* Si + As system (two neutral atoms in free space), lowest electronic state found, classical scattering, repulsive part of the potential, vs. center-of-mass energy: scalar-relativistic Hartree-Fock (remark: not checked against measurements) transport cross section at 100 eV 3.36 Å², transport cross section at 300 eV 1.91 Å², transport cross section at 1000 eV 0.969 Å², transport cross section at 3000 eV 0.448 Å²
* clean Co(0001), reaction [C4H7O]* + HfCl4 → Cl* + [C4H7O]HfCl3* at a full inhibitor layer of butanal (bound by butanal → C4H7O* + ½ H2; 6.1 per nm²), less one molecule per cell,, 1.47 nm² periodic slab model: optB88-vdW//r²SCAN+rVV10 (remark: not checked against measurements; the reference layer relaxed to a lower form; the top may be a constrained point on the way into the layer) ΔE‡ relative to the separated reactants 0.47 eV
* clean TiN(100), MoCl5 adsorbed on a full inhibitor layer of pivalic acid (bound by tBuCOOH → C5H9O2* + ½ H2; 3.9 per nm²), less one molecule per cell,, 1.78 nm² periodic slab model: r²SCAN+rVV10 (remark: the adsorbed precursor is ionized, so this holds only at about one per cell) minimum interatomic distance between Cl of the adsorbed molecule and H of the inhibitor layer 2.71 Å, height of the precursor Mo atom above the topmost heavy atom of the undisturbed layer 2.9 Å, net Bader charge of the adsorbed molecule -0.77 e
* amorphous indium gallium zinc oxide with an atomic ratio of In:Ga:Zn = 3:1:2, O atom (bonded to 4 Zn; 3.40 Å from the defect) at an O vacancy (charge +2; the missing O was bonded to 2 In and 2 Zn; nearest metals Zn at 2.1 Å, In at 2.4 Å, In at 2.5 Å, Zn at 2.5 Å and In at 3.2 Å): r²SCAN (remark: not checked against measurements; a learned potential made the glass; without the cell's charged background, about 0.2 eV higher per unit of positive charge; with the core hole its sign may differ) initial-state contribution to the O 1s binding energy shift from the average over O atoms in the defect-free film 0.54 eV, initial-state O 1s core-level binding energy shift relative to the same atom in the defect-free structure 0.12 eV
* clean Si0.75Ge0.25(001)-2×1, gain peak (mostly the symmetric Ge-H stretch of GeH3 bonded to Si) in the infrared difference spectrum (after less before, reacting groups only, field normal to the surface, 20 cm-1 line width) of the step GeH4(g) → GeH3* + H* (at the two atoms of one dimer (bare Si and bare Si)), slab model with a cell area of 2.4 nm²: r²SCAN+rVV10 (remark: not checked against measurements; this method's intensities are noisy on Si and Ge, and weak ones by twofold or more; the product may have lower forms) gain in integrated IR intensity per cell, taken as that of one line of matching height 6.7 km/mol
* wurtzite AlN (space group P63mc), Na on Al's site: HSE zero-phonon line (ZPL) for electron capture at q = -1 3.78 eV, Franck–Condon shift for electron capture at charge -1 0.80 eV, average phonon energy for electron capture in charge state -1 78 meV, lower bound on the Huang–Rhys factor S for electron capture in charge state -1 10.3, classical barrier for nonradiative electron capture in the -1 charge state 2.76 eV, luminescence band maximum for radiative capture of an electron by the defect with charge -1 2.98 eV
* gaseous [BCl2(OH)]2: PBE0-D3(BJ) permanent electric dipole moment 1.99 D, energy of the highest occupied molecular orbital -9.15 eV, calculated frontier orbital energy gap 8.19 eV, zero-point vibrational energy 116.9 kJ/mol, standard absolute molar entropy, 298 K 441 J/(mol K), harmonic wavenumber of the most intense infrared absorption 3650 cm⁻¹
* ionizing electron–PH2(NH2) collision in the gas phase that yields the PH2 cation, a neutral NH2 fragment and 2 free electrons: CCSD(T)//ωB97X-D3(BJ) (remark: not checked against measurements) thermodynamic threshold energy at 0 K 12.95 eV
* the gas-phase dissociative electron attachment e⁻ + HfCpCl → HfCp + Cl⁻: PBE0-D3(BJ)//ωB97X-D3(BJ) (remark: not checked against measurements; a ground state's spin is unsure) thermodynamic threshold energy at 0 K 1.95 eV
* germanium, oxygen–vacancy defect pair (O(i)–V(Ge)), at the measured lattice, charge -1, spin 1/2, about Cs symmetry, nucleus: O with 2 Ge at 1.84 Å, part of the defect, 2.89 Å from the atom with the most spin: HSE (remark: probably depends on the cell's size; sensitive to the k-mesh; rough, as it's sensitive to the k-mesh) ¹⁷O principal hyperfine coupling constant (smallest in magnitude) -0.56 MHz, intermediate-magnitude principal value of the ¹⁷O hyperfine tensor -1.81 MHz, ¹⁷O HFC principal value A_ii (greatest in magnitude) -10.9 MHz, core contribution to the ¹⁷O Fermi contact term 3.22 MHz
* hydroxylated α-Al2O3(0001), with 15.3 bridging OH per nm², surface O atom (bonded to 2 Al, and to Al of the adsorbate; accepting an H bond from O; 0.1 Å below the adsorbate-free surface's top heavy atom) beside the adsorbed product of the step O-AlMe(OiPr)* + H2O → O-Al(OH)(OiPr)* + CH4 (earlier: AlMe2(OiPr) monomer binds at O-H and loses Me as CH4), coverage 0.73 per nm²: PBEsol ΔSCF on r²SCAN+rVV10 geometries (remark: its lab check passed, but had no case like this; the product may have lower forms) binding energy E_b of the oxygen 1s level with respect to the vacuum level of the surface without adsorbates (calibrated to one measured line) 533.98 eV, ΔBE(O 1s) vs. the substrate peak -0.36 eV
* a-Si2N2O, reaction Si-O + H2 → Si-H + H-O of one molecule with one Si-O bond, a single typical 1.6 Å bond between the attacked Si (bound to 3 O, 1 N) and the leaving O (bound to 2 Si, bond angle 145°): r²SCAN on r²SCAN+rVV10 geometries (remark: barely checked against measurements; a learned potential made the glass; other bonds change too; probably about 0.2 eV too low, to judge by coupled cluster on molecules; the attacked bond doesn't fully break) ΔE‡ (relative to the separated gas molecule and glass) 3.05 eV, ΔE‡ relative to the molecule's lowest minimum beside the bond 2.99 eV